Calculated properties

[HSE] K2Ba(O2)2 [Ibam]: calculated lowest direct bandgap = 4.73 eV
[r2SCAN+rVV10] Cs3CuO3 [C2/m]: V/N = 22 Å3/atom